* vacant O site near the interface of the HfO₂/SiO₂ stack on the (110) face of Si, 0.6 Å into the amorphous SiO2 from interface 2, the first interface of SiO2 with HfO2, at a site bonded to 2 Hf + 1 Si: DFT-HSE06 (remark: one site in one model; not converged with the cell's size; this method missed its lab check) transition level above valence band of Si (+2/0) 0.96 eV, transition level below conduction band of Si (+2/0) 0.16 eV, transition level above valence band of amorphous SiO2 (+2/0) 4.66 eV, transition level below conduction band of amorphous SiO2 (+2/0) 2.81 eV, transition level above valence band of amorphous HfO2 (+2/0) 3.82 eV, transition level below conduction band of amorphous HfO2 (+2/0) 1.74 eV
* gaseous Mo(NtBu)2F2⁻, doublet, anion of: bis(tert-butylimido)difluoromolybdenum: ωB97X-D3(BJ) zero-point energy 6.982 eV
* (1̄11) facet of monoclinic HfO₂ hydroxylated to 2.3 terminal and 2.3 bridging OH sites per nm², band of the torsion of OH bonded to Hf (mixed with the Hf-O stretch of OH bonded to Hf; one mode per cell) at the reacting site before the step OH* + CF3COOH → O2CCF3* + H2O, in-plane cell area of 1.3 nm²: DFT-PBEsol (remark: such values missed their lab check in r2SCAN+rVV10) harmonic wavenumber 537 cm-1
* Ge-substituted Pca2₁ Hf₀.₂₅Zr₀.₇₅O₂, 3.12% of cation sites, fully relaxed Zr₂₄Hf₇GeO₆₄ supercell, one special quasi-random structure: DFT-PBEsol (remark: not checked against measurements) lattice constant a 5.260 Å, lattice constant b 5.034 Å, lattice constant c 5.059 Å
* dipolar dissociation (DD) channel e⁻ + SbF₂Br → Br⁻ + [SbF₂]⁺ + e⁻ (gas phase): PBE0-D3(BJ)//ωB97X-D3(BJ) (remark: not checked against measurements) thermochemical threshold energy at 0 K 8.49 eV
* bare Cu2O(111), ordered monolayer of the phosphonic acid C6H6F9O3P (R-PO(OH)2 → RPO3H* + H*, R = 1H,1H,2H,2H-perfluorohexyl, H* on a surface anion): optB88-vdW on rev-vdW-DF2 geometries (remark: not checked against measurements; a non-stoichiometric surface may be more stable; a small difference, which magnifies errors; at one density or more, includes a rearrangement of the surface; at one density or more, a proton has passed between the heads, so the equation gives their average form) reaction energy per added molecule (on going from 2.15 to 3.23 per nm², negative if favourable) -3.0 eV
* aqueous complexation of [Bi(H₂O)₈]³⁺ with the dianion C₂O₄²⁻ yielding [Bi(C₂O₄)(H₂O)₆]⁺ plus 2 H₂O, ligand, in any protonation state: oxalate: ωB97M-V/SMD//B3LYP-D4 with no outer waters (remark: this method missed its lab check; the method's mean absolute error on like measurements is 8.1 log units) log10 of the binding constant at 25 °C 20.1, standard Gibbs energy of reaction at 25 °C -114.7 kJ/mol
* SiO₂ on strain-free, (001)-oriented Si₀.₅Ge₀.₅, Si atom (bonded to 3 O at 1.62 to 1.65 Å and 1 Ge at 2.42 Å; 0.2 Å into the amorphous SiO2 from the interface) in a stack: DFT-HSE06 (remark: one small model of the interface; the alloy is an ordered stand-in) intrinsic-atomic-orbital (IAO) charge of Si (ground state) 1.47 e
* Si₂Cl₆ on hydroxylated α-Al₂O₃(0001) with 15.3 bridging OH per nm², molecular adsorption, coverage 0.73 nm⁻²: r2SCAN+rVV10 (remark: partly dissociated, with a bond stretched by over 18%; a bond of the surface opens) shortest bond from adsorbate Si to surface O 1.61 Å, shortest hydrogen bond (O-H···Cl, from the surface's H to the acceptor) 1.98 Å, largest change in Si-Cl bond length on adsorption 0.420 Å, largest change in Si-Si bond length on adsorption 0.033 Å
* P21/c-phase Hf₀.₅Zr₀.₅O₂ with 6.25% of cation sites Al, 6.25% of cation sites Y and 3.12% of O sites vacant to compensate charge, fully relaxed Hf₁₄Zr₁₄Al₂Y₂O₆₂ supercell, one special quasi-random structure: DFT-r2SCAN (remark: not checked against measurements) energy relative to the polar Pca21 phase -47.4 meV per formula unit
* amorphous Si3N4 with 4.3 NH2 and 4.3 NH per nm², (1,3-cyclohexadiene)(p-cymene)ruthenium adsorbed, 1.16 nm² cell, gas at 10 Pa: transition-state theory on r2SCAN+rVV10 (remark: not checked against measurements; one patch of a glass that a learned potential made; the slab has a lower form) log10 of the equilibrium fractional coverage by the intact molecule, ignoring reactions (250 °C) -5.3
* elementary step HCOOH* → CHOH* + O* on EtCp-covered Ru(0001) (1.3 EtCp nm⁻²), in-plane cell area 1.59 nm²: rev-vdW-DF2 O-C distance in the transition state (breaking bond) 1.79 Å, magnitude of the transition state's imaginary frequency (rigid slab) 282 cm-1, net Bader charge on the adsorbate in the transition state -0.70 e, zero-point correction to the forward barrier -0.03 eV
* product complex of the gas-phase reaction HfCpCl3 + Si(OCH3)(OSiH3)3 → Hf(OSi(OSiH3)3)Cl3 + cyclo[CH(CH3)CHCHCHCH], singlet; second reactant: a molecular model of a methoxy group; surface modeled: silica: ωB97X-D3(BJ) Hf-C distance (bond that the reaction breaks) 2.81 Å, Hf-C Mayer bond order (bond that the reaction breaks) 0.40, C-O distance (bond that the reaction breaks) 3.20 Å, C-O Mayer bond order (bond that the reaction breaks) 0.00, Hf-O distance (bond that the reaction forms) 1.95 Å, Hf-O Mayer bond order (bond that the reaction forms) 0.99
* reduced-density amorphous SiO₂, one H2 molecule, single-cell bottleneck in a ring containing 8 silicon and 8 oxygen atoms, center-to-nearest-atom distance 2.79 Å in the pristine glass, closest approach 2.58 Å between H and O: r2SCAN+rVV10 (remark: the glass is a bond-switching model) length of the hop over the barrier 5.3 Å, largest net move of an atom of the glass in the hop over the barrier 0.0 Å, barrier of that single hop from its shallower side (at coarser settings) 0.06 eV, barrier of that single hop from its deeper side (at coarser settings) 0.07 eV
* silicon-doped wurtzite GaN (12.5% of the cation sites) with 4.17% compensating cation vacancies, fully relaxed, one Ga₄₀Si₆N₄₈ SQS, uniform switching through the layered hexagonal (P6_3/mmc) structure: r2SCAN+rVV10 (remark: this method missed its lab check; real films switch at far lower fields) intrinsic coercive field from the path's steepest slope (forward) 39.7 MV/cm, intrinsic coercive field from the path's steepest slope (backward) 38.6 MV/cm
* bilayer of WSSe (S-W-Se from the bottom) on WSSe (Se-W-S from the bottom) sliding from AbA BaB to AbA CbC stacking, stacking order: bottom → top, anions: uppercase: DFT (LDA) (remark: not checked against measurements) lattice constant (fixed at the lone layer's) 3.191 Å, sliding barrier (out of AbA BaB stacking) 26.47 meV per unit cell, sliding barrier per area (out of AbA BaB stacking) 3.002 meV/Å², sliding barrier (out of AbA CbC stacking) 6.15 meV per unit cell, peak interlayer shear stress (out of AbA BaB stacking) 654 MPa
* HfO₂ (polar orthorhombic Pca2₁) doped with La on 12.5% of the cation sublattice and charge-balanced by vacancies on 3.12% of O sites, (001) film, biaxial strain ε = 0%, one quasi-random cation arrangement in a Hf₂₈La₄O₆₂ cell: HSE06 on r2SCAN+rVV10 geometries (remark: not checked against measurements) calculated band gap (counting any defect levels) 5.46 eV
* reactant complex of the gas-phase oxidative addition Ir(C2H4)(acac) + HCl → IrH(C2H4)(acac)Cl, singlet; acac: acetylacetonate: ωB97X-D3(BJ) Cl-H distance (bond that the reaction breaks) 1.29 Å, Cl-H Mayer bond order (bond that the reaction breaks) 0.93, Ir-Cl distance (bond that the reaction forms) 2.35 Å, Ir-Cl Mayer bond order (bond that the reaction forms) 0.49, Ir-H distance (bond that the reaction forms) 2.80 Å, Ir-H Mayer bond order (bond that the reaction forms) 0.00
* LaRhGe₂ (#63), crystal structure from r2SCAN, cell edges c, a, b in order of increasing length: r2SCAN + SOC product ρλ of resistivity and mean free path (constant mean free path, along a) 12.5 ×10⁻¹⁶ Ω m², product ρλ of resistivity and mean free path (constant mean free path, along b) 45.2 ×10⁻¹⁶ Ω m², product ρλ of resistivity and mean free path (constant mean free path, along c) 10.3 ×10⁻¹⁶ Ω m², product ρλ of resistivity and mean free path (constant mean free path, from the conductivity's mean over directions) 15.0 ×10⁻¹⁶ Ω m²
* vanadium (V) (#229), Oᵢ, 1 bar O₂ atmosphere, in the absence of compound formation: RPBE on rescaled r2SCAN geometries (remark: the same calculation in r2SCAN missed its lab check on heats of solution; run without spin, though r2SCAN would give the crystal moments; beyond the dilute limit, so only a formal value) log10 of the solubility in O atoms per host atom (100 °C) 47.1, log10 of the solubility in O atoms per host atom (400 °C) 24.2, log10 of the solubility in O atoms per host atom (800 °C) 13.6
* BuSH adsorbed on TiN(111), with a full layer of O in the places of the next N, molecular adsorption, coverage 1.08 nm⁻²: r2SCAN+rVV10 (remark: an idealized termination) deformation energy of the surface 0.60 eV, deformation energy of the adsorbate 0.04 eV, interaction energy of the deformed adsorbate and surface -1.25 eV, nonlocal dispersion term of the adsorption energy -0.43 eV
* gaseous NiCp(OH), name: (cyclopentadienyl)(hydroxo)nickel: ωB97M-V//ωB97X-D3(BJ) (remark: spin-contaminated) C 2p share of the orbital emptied by vertical ionization 78 %, Ni 3d share of the orbital emptied by vertical ionization 14 %, O 2p share of the orbital emptied by vertical ionization 6 %, root-mean-square radius of the orbital emptied by vertical ionization 1.8 Å
* gaseous BO⁻, singlet, anion of: boron monoxide: ωB97X-D3(BJ) zero-point energy 0.109 eV, harmonic wavenumber 1758 cm-1
* gas-phase ion-pair formation e⁻ + AlMe2(NSi2H6) → AlMe2⁺ + NSi2H6⁻ + e⁻: ωB97M-V//ωB97X-D3(BJ) (remark: not checked against measurements) thermochemical threshold energy at 0 K 8.06 eV